Calculated properties

formula & space group & case & theory & result \\
\hline
Nb4CuSi & P4/mcc & - & LDA & D(E) averaged from about 0.4 eV below to about 0.4 eV above E_F 0.894 states/eV per atom \\
cubic rhenium trioxide & Pm-3m & As(O), sublattice concentration 1/24 & PBEsol & D(E) averaged from about 0.4 eV below to about 0.4 eV above E_F 0.264 states/eV per atom \\
Ag7Cu2 & C2/m & v(Ag) (q = 0) (site 4 of 4), 27 atoms/cell & r2SCAN & D(E) averaged from about 0.4 eV below to about 0.4 eV above E_F 0.256 states/eV per atom \\
Hf2ZrNbN4 & P-6m2 & Pb(Zr), sublattice concentration 1/4 & r2SCAN-L & D(E) averaged from about 0.4 eV below to about 0.4 eV above E_F 0.360 states/eV per atom \\
BaCu2Al3 & Cmcm & - & rev-vdW-DF2 & D(E) averaged from about 0.4 eV below to about 0.4 eV above E_F 0.291 states/eV per atom \\
NbMo3Al2C2 & P3m1 & v(C) (q = 0) (next to 6 Mo), 32 atoms/cell & revTPSS & D(E) averaged from about 0.4 eV below to about 0.4 eV above E_F 0.460 states/eV per atom \\
Mg5PtZn4 & P4/mmm & - & HSE06 & D(E) averaged from about 0.4 eV below to about 0.4 eV above E_F 0.250 states/eV per atom \\
lautite (CuAsS) & Pnma & Cl(S), sublattice concentration 1/8 & r2SCAN+D3(BJ)-ATM & D(E) averaged from about 0.4 eV below to about 0.4 eV above E_F 0.200 states/eV per atom \\
Sc4RhPdGa2 & R-3m & neutral Ga-on-Sc antisite (next to 4 Ga, 1 Pd and 3 Rh), 32-atom cell & HSE06 & D(E) averaged from about 0.4 eV below to about 0.4 eV above E_F 0.461 states/eV per atom \\
HfFeIr2Co2Ga2 & P-4m2 & v(Hf) (q = 0), 32 atoms/cell & PBEsol & D(E) averaged from about 0.4 eV below to about 0.4 eV above E_F 0.640 states/eV per atom; spin polarization near E_F -37.52 %; net spin magnetization integrated over the cell 18.5 μ_B; largest atomic spin magnetic moment 2.773 μ_B \\
Ti5In2N3 & R-3m & - & r2SCAN+rVV10+SOC & D(E) averaged from about 0.4 eV below to about 0.4 eV above E_F 0.505 states/eV per atom \\
anti-ThCr2Si2-type La2BiO2 & - & - & r2SCAN & D(E) averaged from about 0.4 eV below to about 0.4 eV above E_F 0.158 states/eV per atom \\